First-principles data

ZnMnSr₂O₂S₂ (No. 8) by r²SCAN (remark: doubtful) → harmonic mean of the directional hole effective masses 6.956 m0
Sr₂SiO₄ (No. 139) by PBEsol+D3 → elastic stiffness constant C13 92.76 GPa, elastic stiffness constant C33 284.5 GPa, elastic stiffness constant C44 79.50 GPa, Poisson's ratio νH in the Hill approximation 0.245, polycrystalline P-wave velocity 7.148 km s⁻¹, aggregate shear-wave velocity VS 4.156 km s⁻¹